intergranular tin diffusion along the Σ3(112)[1-10] symmetrical tilt boundary in fcc rhodium / DFT (PBEsol) (remark: the same calculation in r2SCAN missed its lab check) / segregation energy from its most stable site in bulk Rh (negative if bound) -0.37 eV
Zn diffusing along the Rh(111)/TiN(111) CSL interface (N termination), 16:13 coincidence cell, rotation angle 13.9°, TiN strained by -0.4% and -0.4% / DFT (PBEsol) (remark: the same calculation in r2SCAN missed its lab check; an idealized interface) / segregation energy from its most stable site in bulk Rh (negative if bound) -0.38 eV